1. ZnCdTaN3 (space group C2/m): PET-OMAD-S (machine-learned potential) largest normal-mode wavenumber at the simulation cell's Brillouin-zone center 674.5 1/cm
2. ZnPb3Si2 (space group Pn-3m): PBEsol largest normal-mode wavenumber at the simulation cell's Brillouin-zone center 206.2 1/cm
3. BaSrHfZrO6 (space group F-43m): PBEsol largest normal-mode wavenumber at the simulation cell's Brillouin-zone center 835.6 1/cm
4. Y7ScO12 (space group Pm): PBEsol largest normal-mode wavenumber at the simulation cell's Brillouin-zone center 594.1 1/cm
5. ScAlSe3 (space group Cmc2_1): PET-MAD-S 1.6+D3(BJ) (machine-learned potential) largest normal-mode wavenumber at the simulation cell's Brillouin-zone center 385.1 1/cm
6. Mg3SiTe (space group Pm-3m): r²SCAN largest normal-mode wavenumber at the simulation cell's Brillouin-zone center 468.4 1/cm
7. ordered Hf0.5Zr0.5S3, nanosheet: rev-vdW-DF2 largest normal-mode wavenumber at the simulation cell's Brillouin-zone center 508.4 1/cm
8. Lu12AsPS8 (space group Amm2): PET-OMAD-S (machine-learned potential) largest normal-mode wavenumber at the simulation cell's Brillouin-zone center 326.1 1/cm
9. Ag4C4N4TeS3 (space group Pm): PET-MAD-S 1.6 (machine-learned potential) largest normal-mode wavenumber at the simulation cell's Brillouin-zone center 2130 1/cm, mixing energy relative to AgCNS and AgCNTe in the Pnnm structure 6.066 meV/atom
10. Ba2Sr3Ta4O15 (space group P3m1): SevenNet-l3i5 (machine-learned potential) largest normal-mode wavenumber at the simulation cell's Brillouin-zone center 846.2 1/cm
11. Pt16BiSb (space group C2/m): GFN1-xTB (tight binding) largest normal-mode wavenumber at the simulation cell's Brillouin-zone center 170.1 1/cm
12. Ca6HfSe2S6 (space group Fm-3m): PBEsol largest normal-mode wavenumber at the simulation cell's Brillouin-zone center 300.9 1/cm, mixing energy relative to Ca6HfS8 and Ca6HfSe8 in the Fm-3m structure 13.24 meV/atom, polycrystalline Poisson's ratio ν (Hill average) 0.229, aggregate compressional wave velocity VP 5.288 km/s, transverse wave speed cT in a polycrystalline solid 3.135 km/s, Debye temperature ΘD from the average sound velocity 357.1 K
13. ordered Mo0.25W0.75Rh2 (space group Cm): SevenNet-0 (machine-learned potential) largest normal-mode wavenumber at the simulation cell's Brillouin-zone center 209.8 1/cm, mixing energy relative to MoRh2 and WRh2 in the Cmcm structure 1.746 meV/atom
14. MgAlGaO4 (space group Cm): r²SCAN largest normal-mode wavenumber at the simulation cell's Brillouin-zone center 750.8 1/cm, mixing energy relative to MgAl2O4 and MgGa2O4 in the R3m structure -12.46 meV/atom
15. Ti4Cu5Ag7 (space group P-43m): EAM (force field) largest normal-mode wavenumber at the simulation cell's Brillouin-zone center 250.2 1/cm
16. BeZnHg3Te5 (space group Pm): PET-OMAD-S (machine-learned potential) largest normal-mode wavenumber at the simulation cell's Brillouin-zone center 462.6 1/cm, mixing energy relative to BeZn4Te5 and BeHg4Te5 in the R3m structure 5.411 meV/atom
17. Cs3Ag2I (space group C2/c): SevenNet-l3i5 (machine-learned potential) largest normal-mode wavenumber at the simulation cell's Brillouin-zone center 70.84 1/cm
18. K3Na3Cd3Sn2PbS12 (space group C2): PET-OMAD-S (machine-learned potential) largest normal-mode wavenumber at the simulation cell's Brillouin-zone center 357.2 1/cm, mixing energy relative to KNaCdSnS4 and KNaCdPbS4 in the I-4 structure 0.524 meV/atom
19. La2Si2O7 (space group C2/m): MACE-MPA-0 (machine-learned potential) largest normal-mode wavenumber at the simulation cell's Brillouin-zone center 991.0 1/cm
20. Sc3GaAl2P6 (space group C222): PET-OMAD-S (machine-learned potential) largest normal-mode wavenumber at the simulation cell's Brillouin-zone center 487.2 1/cm
21. ordered Hf0.25Zr0.75O2 (space group P422): MACE-MPA-0 (machine-learned potential) largest normal-mode wavenumber at the simulation cell's Brillouin-zone center 672.1 1/cm
22. GaAl2B2P3N2 (space group Imm2): PET-MAD-S 1.6 (machine-learned potential) largest normal-mode wavenumber at the simulation cell's Brillouin-zone center 831.4 1/cm
23. LaYLu4N6 (space group C2): PBEsol largest normal-mode wavenumber at the simulation cell's Brillouin-zone center 572.9 1/cm
24. Na4NiPdCr2F14 (space group C2/m): PET-OMat-S (machine-learned potential) largest normal-mode wavenumber at the simulation cell's Brillouin-zone center 561.9 1/cm, mixing energy relative to Na2NiCrF7 and Na2PdCrF7 in the Imma structure 0.690 meV/atom
25. BaMgZr2O6 (space group I-42m): SevenNet-0+D3(BJ) (machine-learned potential) largest normal-mode wavenumber at the simulation cell's Brillouin-zone center 792.1 1/cm
26. SrCaZr2N4 (space group Imma): MACE-MPA-0 (machine-learned potential) largest normal-mode wavenumber at the simulation cell's Brillouin-zone center 624.4 1/cm
27. Ag6SbAsO8 (space group P23): MACE-MPA-0 (machine-learned potential) largest normal-mode wavenumber at the simulation cell's Brillouin-zone center 686.6 1/cm
28. Sr12Ag2MgIn (space group Cmmm): MACE-MPA-0 (machine-learned potential) largest normal-mode wavenumber at the simulation cell's Brillouin-zone center 158.6 1/cm, mixing energy relative to Sr6AgIn and Sr6AgMg in the I4/mmm structure 1.155 meV/atom
29. GeN3Br (space group P21/m): r²SCAN largest normal-mode wavenumber at the simulation cell's Brillouin-zone center 2268 1/cm
30. rock-salt tin selenide (space group Fm-3m): LDA largest normal-mode wavenumber at the simulation cell's Brillouin-zone center 98.81 1/cm
31. ZrSc3Co8Al4 (space group Pm-3m): PBEsol largest normal-mode wavenumber at the simulation cell's Brillouin-zone center 351.9 1/cm, largest single-site spin moment (m_max) 0.206 μ_B, mixing energy relative to ZrCo2Al and ScCo2Al in the Pm-3m structure 5.674 meV/atom, polycrystalline Poisson's ratio ν (Hill average) 0.302, aggregate compressional wave velocity VP 6.331 km/s, transverse wave speed cT in a polycrystalline solid 3.371 km/s
32. Cs2Au4AsP (space group Amm2): PBEsol largest normal-mode wavenumber at the simulation cell's Brillouin-zone center 354.0 1/cm, mixing energy relative to CsAu2P and CsAu2As in the Cmcm structure 3.977 meV/atom